Calculated properties

Compound  Space group  Case  Method  Mean density of states in a window of roughly ±0.4 eV centred on E_F [states/eV per atom]
Co2SnSi  Imm2, orthorhombic  (100) plane strained biaxially by -2%  r2SCAN  0.526
TaSiC2  P3m1, trigonal  -  RPBE  0.354